crystal & system & method & volume per cation site (at the transition state) [Å³] & theoretical band gap (at the transition state) [eV] \\
\hline
ZrO2 (polar orthorhombic Pca2₁) doped with Sr on 3.12% of the cation sublattice and charge-balanced by vacancies on 1.56% of O sites & (111) film, -2% biaxial strain, one Zr31SrO63 SQS, lowest-barrier unconstrained switching path found, 32 f.u. & r2SCAN+rVV10 & 33.61 & 4.06 \\